Calculated properties

formula  system  functional  remark  activation barrier [eV]
pristine (100) surface of TiN  reaction C2H6ClSi* → CH3* + CH3ClSi* at a full inhibitor layer of dichlorodimethylsilane (bound by SiMe2Cl2 → SiC2H6Cl* + Cl*; 1.7 per nm²), 1.78 nm² cell  optB88-vdW//r2SCAN+rVV10  r2SCAN+rVV10 missed its lab check on layers' densities and losses  1.77